Relaxed structures from a DFT study of NO adsorbed on Rh(111) precovered with 9.9 O per nm²

They can include metastable forms and reference structures, such as a clean host or a free molecule. Learned potentials proposed many of the starting structures, and made any amorphous part.

A slab (NO11Rh64), relaxed in rev-vdW-DF2 with the first 32 atoms held:
76
Lattice="10.7803 0 0 -5.3901 9.336 0 0 0 22.5" pbc="T T F"
Rh 0 1.556 6
Rh 2.695 1.556 6
Rh 5.39 1.556 6
Rh 8.085 1.556 6
Rh -1.347 3.89 6
Rh 1.347 3.89 6
Rh 4.043 3.89 6
Rh 6.738 3.89 6
Rh -2.695 6.224 6
Rh 0 6.224 6
Rh 2.695 6.224 6
Rh 5.39 6.224 6
Rh -4.043 8.558 6
Rh -1.348 8.558 6
Rh 1.348 8.558 6
Rh 4.043 8.558 6
Rh 1.347 0.778 8.2
Rh 4.043 0.778 8.2
Rh 6.738 0.778 8.2
Rh 9.433 0.778 8.2
Rh 0 3.112 8.2
Rh 2.695 3.112 8.2
Rh 5.39 3.112 8.2
Rh 8.085 3.112 8.2
Rh -1.347 5.446 8.2
Rh 1.347 5.446 8.2
Rh 4.043 5.446 8.2
Rh 6.738 5.446 8.2
Rh -2.695 7.78 8.2
Rh 0 7.78 8.2
Rh 2.695 7.78 8.2
Rh 5.39 7.78 8.2
Rh 5.393 0.007 10.344
Rh -2.691 4.67 10.337
Rh 2.702 4.668 10.347
Rh 1.352 7.006 10.35
Rh 2.705 -0.001 10.394
Rh -1.34 2.33 10.359
Rh 1.356 2.338 10.389
Rh 4.036 2.329 10.355
Rh 6.743 2.324 10.408
Rh -0.002 4.658 10.41
Rh 5.389 4.674 10.408
Rh -4.04 7.008 10.358
Rh -1.353 6.997 10.41
Rh 4.038 7 10.36
Rh 2.694 9.331 10.364
Rh 5.383 9.33 10.37
Rh 0.003 1.557 12.593
Rh 8.087 1.557 12.633
Rh -1.332 3.915 12.615
Rh 1.351 3.918 12.619
Rh 6.754 3.908 12.633
Rh -2.67 6.239 12.615
Rh 0.004 6.238 12.638
Rh 2.71 6.197 12.643
Rh 5.385 6.236 12.628
Rh -4.047 8.576 12.607
Rh -1.326 8.56 12.621
Rh 1.331 8.587 12.644
Rh 5.424 1.611 12.664
Rh 4.1 3.898 12.661
Rh 4.009 8.546 12.715
Rh 2.667 1.55 12.825
O -1.299 2.365 13.834
O -4.001 7.042 13.837
O 8.022 0.047 13.893
O 1.219 0.718 13.919
O 4.115 0.737 13.889
O 2.689 3.206 13.892
O -2.643 4.71 13.871
O 1.318 5.449 13.87
O 4.043 6.937 13.89
O -0.016 7.762 13.875
N 5.496 3.175 14.015
O 5.487 3.169 15.204

A slab (NO11Rh64), relaxed in rev-vdW-DF2 with the first 32 atoms held:
76
Lattice="10.7803 0 0 -5.3901 9.336 0 0 0 22.5" pbc="T T F"
Rh 0 1.556 6
Rh 2.695 1.556 6
Rh 5.39 1.556 6
Rh 8.085 1.556 6
Rh -1.347 3.89 6
Rh 1.347 3.89 6
Rh 4.043 3.89 6
Rh 6.738 3.89 6
Rh -2.695 6.224 6
Rh 0 6.224 6
Rh 2.695 6.224 6
Rh 5.39 6.224 6
Rh -4.043 8.558 6
Rh -1.348 8.558 6
Rh 1.348 8.558 6
Rh 4.043 8.558 6
Rh 1.347 0.778 8.2
Rh 4.043 0.778 8.2
Rh 6.738 0.778 8.2
Rh 9.433 0.778 8.2
Rh 0 3.112 8.2
Rh 2.695 3.112 8.2
Rh 5.39 3.112 8.2
Rh 8.085 3.112 8.2
Rh -1.347 5.446 8.2
Rh 1.347 5.446 8.2
Rh 4.043 5.446 8.2
Rh 6.738 5.446 8.2
Rh -2.695 7.78 8.2
Rh 0 7.78 8.2
Rh 2.695 7.78 8.2
Rh 5.39 7.78 8.2
Rh 10.777 0.002 10.328
Rh -2.689 4.675 10.338
Rh 2.692 4.67 10.338
Rh -0.004 9.327 10.339
Rh 2.689 0 10.377
Rh -1.341 2.328 10.378
Rh 1.351 2.341 10.404
Rh 4.051 2.335 10.398
Rh 6.737 2.335 10.399
Rh -0.001 4.662 10.382
Rh 5.393 4.66 10.398
Rh -4.045 7.008 10.378
Rh -1.349 7.002 10.38
Rh 1.352 7.006 10.382
Rh 4.038 6.995 10.405
Rh 2.703 9.333 10.379
Rh -1.344 3.89 12.556
Rh -2.656 6.256 12.62
Rh -0.062 6.26 12.6
Rh -1.356 8.508 12.618
Rh -4.058 8.566 12.641
Rh 1.349 8.556 12.555
Rh 0.006 1.601 12.652
Rh 2.698 1.552 12.707
Rh 5.389 1.563 12.659
Rh 8.052 1.574 12.733
Rh 1.265 3.93 12.673
Rh 4.044 3.889 12.668
Rh 6.732 3.889 12.659
Rh 5.396 6.224 12.708
Rh 2.62 6.275 12.673
Rh 4.007 8.53 12.652
O 9.44 0.774 13.842
O 4.071 0.721 13.865
O 6.696 0.662 13.871
O 1.329 0.778 13.863
O 2.657 3.15 13.857
O 8.165 3.205 13.871
O 6.802 5.449 13.866
O 1.233 5.512 13.891
O 3.991 5.46 13.858
O 5.381 7.796 13.863
N -1.357 7.009 14.026
O -1.361 7.01 15.213

A slab (NO11Rh64), relaxed in rev-vdW-DF2 with the first 32 atoms held:
76
Lattice="10.7803 0 0 -5.3901 9.336 0 0 0 22.5" pbc="T T F"
Rh 0 1.556 6
Rh 2.695 1.556 6
Rh 5.39 1.556 6
Rh 8.085 1.556 6
Rh -1.347 3.89 6
Rh 1.347 3.89 6
Rh 4.043 3.89 6
Rh 6.738 3.89 6
Rh -2.695 6.224 6
Rh 0 6.224 6
Rh 2.695 6.224 6
Rh 5.39 6.224 6
Rh -4.043 8.558 6
Rh -1.348 8.558 6
Rh 1.348 8.558 6
Rh 4.043 8.558 6
Rh 1.347 0.778 8.2
Rh 4.043 0.778 8.2
Rh 6.738 0.778 8.2
Rh 9.433 0.778 8.2
Rh 0 3.112 8.2
Rh 2.695 3.112 8.2
Rh 5.39 3.112 8.2
Rh 8.085 3.112 8.2
Rh -1.347 5.446 8.2
Rh 1.347 5.446 8.2
Rh 4.043 5.446 8.2
Rh 6.738 5.446 8.2
Rh -2.695 7.78 8.2
Rh 0 7.78 8.2
Rh 2.695 7.78 8.2
Rh 5.39 7.78 8.2
Rh 5.379 9.331 10.344
Rh 2.702 0.003 10.361
Rh 8.083 0.012 10.357
Rh -1.345 2.335 10.396
Rh 1.35 2.337 10.389
Rh 4.052 2.338 10.395
Rh 6.736 2.343 10.408
Rh -2.688 4.671 10.358
Rh -0.004 4.66 10.351
Rh 2.689 4.676 10.372
Rh 5.396 4.654 10.383
Rh -4.045 7.013 10.363
Rh -1.348 7.01 10.383
Rh 1.334 6.999 10.402
Rh 4.053 7.008 10.371
Rh 0.014 9.333 10.363
Rh 0.024 1.55 12.616
Rh 5.378 1.608 12.642
Rh 1.302 3.935 12.621
Rh 4.065 3.891 12.647
Rh -0.033 6.226 12.645
Rh 2.675 6.232 12.592
Rh -2.686 6.303 12.618
Rh 5.425 6.287 12.624
Rh -1.331 8.538 12.608
Rh 1.334 8.532 12.645
Rh -4.084 8.551 12.555
Rh 2.682 1.545 12.739
Rh -1.287 3.901 12.651
Rh 6.731 3.942 12.678
Rh 4.04 8.508 12.685
Rh 8.085 1.585 12.766
O 4.055 5.474 13.821
O 1.315 0.667 13.859
O 4.077 0.742 13.868
O 6.667 0.763 13.86
O 9.499 0.764 13.856
O 2.662 3.185 13.86
O 8.118 3.21 13.887
O 0.032 4.699 13.943
O 6.762 5.539 13.885
O 2.642 7.723 13.878
N -1.394 7.083 14.011
O -1.39 7.082 15.197

A slab (NO11Rh64), relaxed in rev-vdW-DF2 with the first 32 atoms held:
76
Lattice="10.7803 0 0 -5.3901 9.336 0 0 0 22.5" pbc="T T F"
Rh 0 1.556 6
Rh 2.695 1.556 6
Rh 5.39 1.556 6
Rh 8.085 1.556 6
Rh -1.347 3.89 6
Rh 1.347 3.89 6
Rh 4.043 3.89 6
Rh 6.738 3.89 6
Rh -2.695 6.224 6
Rh 0 6.224 6
Rh 2.695 6.224 6
Rh 5.39 6.224 6
Rh -4.043 8.558 6
Rh -1.348 8.558 6
Rh 1.348 8.558 6
Rh 4.043 8.558 6
Rh 1.347 0.778 8.2
Rh 4.043 0.778 8.2
Rh 6.738 0.778 8.2
Rh 9.433 0.778 8.2
Rh 0 3.112 8.2
Rh 2.695 3.112 8.2
Rh 5.39 3.112 8.2
Rh 8.085 3.112 8.2
Rh -1.347 5.446 8.2
Rh 1.347 5.446 8.2
Rh 4.043 5.446 8.2
Rh 6.738 5.446 8.2
Rh -2.695 7.78 8.2
Rh 0 7.78 8.2
Rh 2.695 7.78 8.2
Rh 5.39 7.78 8.2
Rh -0.002 4.665 10.346
Rh -1.343 7.005 10.323
Rh 8.095 0.006 10.388
Rh 1.34 2.33 10.354
Rh 4.041 2.328 10.367
Rh 6.736 2.331 10.367
Rh 9.431 2.331 10.42
Rh -2.693 4.677 10.384
Rh 2.69 4.664 10.369
Rh 5.397 4.667 10.37
Rh 1.362 7.001 10.393
Rh 4.042 7.011 10.364
Rh 6.732 6.997 10.409
Rh -2.701 9.334 10.355
Rh 0.002 9.322 10.366
Rh 5.386 9.333 10.417
Rh 1.337 3.913 12.53
Rh 6.724 3.934 12.536
Rh -1.338 8.545 12.533
Rh 2.731 1.589 12.588
Rh 5.304 1.555 12.582
Rh 4.032 3.835 12.575
Rh 2.632 6.133 12.641
Rh 0.017 6.238 12.561
Rh 1.23 8.519 12.636
Rh 5.386 6.132 12.66
Rh -2.701 6.241 12.661
Rh 0.015 1.575 12.783
Rh 7.987 1.556 12.814
Rh -1.359 3.901 12.808
Rh 3.987 8.51 12.813
Rh -4.016 8.563 12.759
O 6.528 0.721 13.891
O 1.466 0.834 13.896
O 9.404 0.785 13.941
O 0.153 3.218 13.898
O 7.887 3.228 13.911
O 4.001 5.326 13.872
O -1.263 5.563 13.872
O 2.512 7.667 13.871
O 5.42 7.652 13.893
O -2.553 7.812 13.867
N 4.028 2.34 14
O 4.027 2.34 15.187

A slab (NO11Rh64), relaxed in rev-vdW-DF2 with the first 32 atoms held:
76
Lattice="10.7803 0 0 -5.3901 9.336 0 0 0 22.5" pbc="T T F"
Rh 0 1.556 6
Rh 2.695 1.556 6
Rh 5.39 1.556 6
Rh 8.085 1.556 6
Rh -1.347 3.89 6
Rh 1.347 3.89 6
Rh 4.043 3.89 6
Rh 6.738 3.89 6
Rh -2.695 6.224 6
Rh 0 6.224 6
Rh 2.695 6.224 6
Rh 5.39 6.224 6
Rh -4.043 8.558 6
Rh -1.348 8.558 6
Rh 1.348 8.558 6
Rh 4.043 8.558 6
Rh 1.347 0.778 8.2
Rh 4.043 0.778 8.2
Rh 6.738 0.778 8.2
Rh 9.433 0.778 8.2
Rh 0 3.112 8.2
Rh 2.695 3.112 8.2
Rh 5.39 3.112 8.2
Rh 8.085 3.112 8.2
Rh -1.347 5.446 8.2
Rh 1.347 5.446 8.2
Rh 4.043 5.446 8.2
Rh 6.738 5.446 8.2
Rh -2.695 7.78 8.2
Rh 0 7.78 8.2
Rh 2.695 7.78 8.2
Rh 5.39 7.78 8.2
Rh 6.734 2.329 10.348
Rh 5.393 4.67 10.325
Rh 5.382 0.001 10.388
Rh 1.357 2.336 10.375
Rh 4.042 2.334 10.415
Rh 9.431 2.326 10.364
Rh -2.69 4.666 10.379
Rh 0.001 4.676 10.357
Rh 2.693 4.652 10.381
Rh -1.34 7.008 10.384
Rh 1.346 7 10.405
Rh 4.029 7.011 10.383
Rh 6.736 7 10.373
Rh -2.692 9.334 10.355
Rh 2.694 9.318 10.374
Rh 5.383 9.326 10.381
Rh 8.104 1.556 12.527
Rh 5.387 6.237 12.539
Rh -0.058 1.538 12.558
Rh -1.434 3.827 12.619
Rh 6.75 3.908 12.561
Rh -2.806 6.178 12.617
Rh 2.71 6.237 12.598
Rh -4.099 8.534 12.592
Rh 1.376 8.566 12.621
Rh 2.678 1.61 12.664
Rh 1.345 3.843 12.682
Rh 4.039 3.913 12.679
Rh 4.022 8.551 12.747
Rh 5.423 1.579 12.788
Rh -0.036 6.184 12.788
Rh -1.401 8.541 12.867
O 1.258 0.762 13.805
O -0.093 3.042 13.847
O 6.917 0.799 13.873
O 3.974 0.873 13.932
O 5.493 3.243 13.883
O -1.511 5.351 13.86
O 1.433 5.404 13.872
O 4.121 5.544 13.855
O -2.887 7.676 13.895
O 0.095 7.793 13.909
N 4.053 8.55 14.527
O 4.07 8.525 15.675

A slab (O10Rh64), relaxed in rev-vdW-DF2 with the first 32 atoms held:
74
Lattice="10.7803 0 0 -5.3901 9.336 0 0 0 22.5" pbc="T T F"
Rh 0 1.556 6
Rh 2.695 1.556 6
Rh 5.39 1.556 6
Rh 8.085 1.556 6
Rh -1.347 3.89 6
Rh 1.347 3.89 6
Rh 4.043 3.89 6
Rh 6.738 3.89 6
Rh -2.695 6.224 6
Rh 0 6.224 6
Rh 2.695 6.224 6
Rh 5.39 6.224 6
Rh -4.043 8.558 6
Rh -1.348 8.558 6
Rh 1.348 8.558 6
Rh 4.043 8.558 6
Rh 1.347 0.778 8.2
Rh 4.043 0.778 8.2
Rh 6.738 0.778 8.2
Rh 9.433 0.778 8.2
Rh 0 3.112 8.2
Rh 2.695 3.112 8.2
Rh 5.39 3.112 8.2
Rh 8.085 3.112 8.2
Rh -1.347 5.446 8.2
Rh 1.347 5.446 8.2
Rh 4.043 5.446 8.2
Rh 6.738 5.446 8.2
Rh -2.695 7.78 8.2
Rh 0 7.78 8.2
Rh 2.695 7.78 8.2
Rh 5.39 7.78 8.2
Rh 10.775 0.003 10.333
Rh -2.69 4.671 10.328
Rh 2.692 4.67 10.341
Rh -0.001 9.33 10.329
Rh 2.686 0.001 10.373
Rh 8.092 0 10.384
Rh -1.344 2.328 10.383
Rh 1.349 2.339 10.401
Rh 4.05 2.333 10.396
Rh 6.734 2.337 10.403
Rh -0.001 4.655 10.376
Rh 5.394 4.662 10.396
Rh -4.048 7.01 10.374
Rh -1.348 7.002 10.362
Rh 1.358 7.01 10.376
Rh 4.039 6.998 10.402
Rh -0.07 6.265 12.546
Rh -1.342 3.919 12.573
Rh -2.624 6.272 12.577
Rh -1.355 8.473 12.575
Rh 1.325 8.54 12.572
Rh -4.037 8.554 12.647
Rh 5.383 1.546 12.656
Rh -0.001 1.6 12.656
Rh 2.692 1.55 12.7
Rh 8.052 1.575 12.728
Rh 1.263 3.927 12.673
Rh 4.053 3.884 12.666
Rh 6.744 3.902 12.655
Rh 5.395 6.23 12.701
Rh 2.621 6.279 12.674
Rh 4.004 8.536 12.656
O 4.061 0.626 13.831
O 9.435 0.777 13.844
O 6.878 5.506 13.832
O 6.687 0.662 13.87
O 1.332 0.774 13.861
O 2.667 3.151 13.856
O 8.16 3.213 13.87
O 1.176 5.545 13.873
O 3.996 5.451 13.857
O 5.385 7.795 13.862
